First-principles data

YZr2N3 (space group P4/nmm) (spin-orbit: if heavy) was studied in r²SCAN with the coupling to phonons, where its Sommerfeld coefficient γ in r2SCAN, with any correction for spin-orbit coupling equals 6.49 mJ/(mol K²).
Within r²SCAN with the coupling to phonons, Zr₂Sc (space group P6/mmm) (spin-orbit: if heavy) is found to have a Sommerfeld coefficient γ in r2SCAN, with any correction for spin-orbit coupling of 15.02 mJ/(mol K²).
Nb₂Ti (space group P2₁/m) was studied in r²SCAN with the coupling to phonons, where its Sommerfeld coefficient γ in r2SCAN, with any correction for spin-orbit coupling equals 20.69 mJ/(mol K²).
Within r²SCAN with the coupling to phonons, CuNbZr (space group P4/nmm) (spin-orbit: if heavy) is found to have a Sommerfeld coefficient γ in r2SCAN, with any correction for spin-orbit coupling of 10.03 mJ/(mol K²).